| compound | symmetry | functional | result |
|---|---|---|---|
| Ca$_2$CoSi$_2$ | #12 | DFT-r2SCAN | electronic DOS at the Fermi energy 0.44 per eV per atom |
| Y$_3$Mg$_3$RhPt$_2$ | #189 | DFT-r2SCAN | average QTAIM atomic volume of Y 16.3 Å³; average QTAIM atomic volume of Mg 7.3 Å³; average QTAIM atomic volume of Rh 42.5 Å³; average QTAIM atomic volume of Pt 38.1 Å³ |